{"compound": "FeNiO2", "space_group": "P4/mmm, tetragonal", "system": "-0.75% biaxial strain in the (001) plane", "method": "MACE-MPA-0 (machine-learned potential)", "mean atomic volume [Å³/atom]": 10.2}
{"compound": "SnSiO4", "space_group": "Pmn21, orthorhombic", "system": "-2.4% biaxial strain in the (001) plane", "method": "GGA-PBE", "mean atomic volume [Å³/atom]": 10.0}